r²SCAN ΔSCF on r²SCAN+rVV10 geometries predicts that a surface N atom (bonded to 4 Ta, and to Si of the adsorbate; 0.6 Å below the adsorbate-free surface's top heavy atom) beside reacted SiCl2 (split into ClSi (on N and Ta) and Cl (on Ta)) on clean, distorted cubic TaN(100) surface (adsorption density 0.65 nm⁻²) (remark: its lab check passed, but had no case like this; the thin slab distorts; the surface is metastable, as it has a lower form; includes a rearrangement of the slab; the slab is probably too thin, so it may be 0.4 eV off; other products may be lower) has a core-level N 1s binding energy (from the Fermi level, calibrated to one measured line) of 396.90 eV, a core-level N 1s binding-energy shift (relative to the substrate's own line) of -1.52 eV, an initial-state part of the N 1s shift (relative to the substrate's own line) of -1.77 eV and a final-state (screening) part of the N 1s shift (relative to the substrate's own line) of 0.25 eV.
DFT-r2SCAN predicts that an O atom (bonded to 1 Ga and 3 Zn; to 1 Ga and 2 Zn without the defect; 3.70 Å from the defect) at an O vacancy holding one H (charge +1; as H on metal; the missing O was bonded to 1 Ga and 3 Zn; nearest metals Ga at 1.7 Å, Zn at 2.0 Å, Zn at 2.3 Å, Zn at 2.4 Å and Zn at 3.4 Å) in amorphous Ga-Zn oxide (Ga:Zn = 1:5) (remark: such values missed their lab check; a learned potential made the glass) has a quadrupole coupling C_Q of ¹⁷O of -1.39 MHz and a field-gradient asymmetry η of 0.39.
rev-vdW-DF2 predicts that SiH3 adsorbed on Si-terminated PtSi(011) (axes b < a < c) carrying 15.8 preadsorbed Si per nm² (1.58 nm² surface supercell) (remark: this method missed its lab check on clean surfaces; the surface itself rearranges; the layer rearranges into a lower form than its reference; the search may have missed a lower arrangement of the layer) has a formation energy (against SiH4(g) and H2(g)) of -0.87 eV and a change in adsorption energy from the clean surface (positive if weaker) of 0.03 eV.
PBE0-D3(BJ)//ωB97X-D3(BJ) gives the gas-phase abstraction Ru(chd)(CO)3 + O → Ru(cyclo[CH2CHCHCHCHCH])(CO)3 + OH (chd: 1,3-cyclohexadiene) (remark: the same calculation in ωB97M-V missed its lab check on transition metals' reaction enthalpies) a reaction enthalpy at 298 K of -70.0 kJ/mol.